crystal, case, method, breaking Ir-C bond distance at the TS [Å], r(C···O) of the newly forming bond in the transition structure [Å], TS imaginary mode frequency with a frozen slab (absolute value) [cm^-1], net adsorbate charge at the transition state from Bader analysis [e], zero-point vibrational energy correction to the forward reaction barrier [eV]
reaction Ir(EtCp)(CO)2* + O* → Ir(EtCp)(CO)* + CO2* on Ir(111) precovered with 7.4 O per nm², 1.61 nm² cell, rev-vdW-DF2, 1.93, 1.76, 377, -0.18, 0.00